Simulation summary

| Crystal | Space group | Theory | Mean atomic volume [Å³/atom] |
|---|---|---|---|
| GaAlIn2P2Sb2 | Pm | SG4 | 26.7 |